DFT results

DFT (r2SCAN) gives Nb4GaB in P4/mcc an average volume per atom of 15.4 Å^3/atom. DFT (r2SCAN) predicts that MnNi4 in Cmmm has an average volume per atom of 11.1 Å^3/atom.